Calculated properties

CuMo2SbO8 (C2/c) by r2SCAN => bulk modulus 75 GPa
Li4Sr2CaSi2N6 (Cm) by HSE06 => calculated band gap 3.78 eV
PbZn2O4 (Cmmm) by r2SCAN => volume 12.5 Å³ per atom
Cs3Pd2 (R-3) by r2SCAN => net magnetic moment 0.00 μB per atom
BaAg2SiO4 (I222) by r2SCAN => volume 14.7 Å³ per atom
Li2BeSiSe4 (Pc) by r2SCAN => shear modulus 23 GPa, Young's modulus 58 GPa
CaGeN2 (I-42d) by r2SCAN => density 4.45 g/cm³, cohesive energy 4.68 eV/atom
Ga2Cr5S8 (C2/m) by HSE06 => calculated band gap 0.00 eV
ZnS (R3m) by a fit to the RPA's screening (on r2SCAN's bands) => inverse range of the screening 1.27 Å⁻¹
LaPS(001) surface (Pnma) by r2SCAN+rVV10 => semilocal ionisation energy 5.18 eV, semilocal electron affinity 4.69 eV
LiMg2RhF8(101) surface (P-421m) by r2SCAN => surface energy 0.81 J/m²
Y4Mg3Si2 (Amm2) by r2SCAN => net magnetic moment 0.00 μB per atom
GaAs (Pnma) by HSE06 => calculated band gap 0.88 eV [lab value: GaAs (sphalerite, F-43m): band gap 1.43 eV (at Γ)]
HoTe3(0001) surface (P-3m1) by r2SCAN+D4 => surface energy 0.09 J/m²
YBi3O6 (Fmm2) by r2SCAN => formation energy -1.89 eV per atom
BeZnP4 (P21/c) by HSE06 => calculated least direct gap 1.86 eV
NiGa2S4 (P-3m1) by r2SCAN+rVV10 => formation energy -0.75 eV per atom
Li12Cu10Te11 (C2) by r2SCAN+rVV10 => static permittivity that screens a point charge 15.0
Zr2VAl3 (Cmcm) by r2SCAN => largest atomic moment 2.04 μB, magnetisation 0.00 T, size of the spin polarisation at Fermi level 0.00 %, lead of parallel spins over the best other order -328 meV per magnetic atom
Hf2Ir2SnTe (P-4m2) by r2SCAN+rVV10 => density 13.19 g/cm³, energy above competing phases 10 meV/atom, cohesive energy 6.66 eV/atom
CdZnS2(110) surface (I-42d) by r2SCAN+rVV10 => surface energy 0.63 J/m²
Mo2FeB2 (P4/mbm) by LDA => shear modulus 183 GPa, Young's modulus 465 GPa
Y2Ir3Al9(110) surface (Cmcm) by r2SCAN => work function 4.42 eV
SnSiO3 (P2/c) by PBEsol => formation energy -2.22 eV per atom